[GGA-PBEsol] AuRbSe in Cmcm, No. 63, +1% biaxial strain in the (001) plane: longest Rb bond length in the first coordination shell = 4.082 angstrom, strain perpendicular to the (001) plane = -0.859 %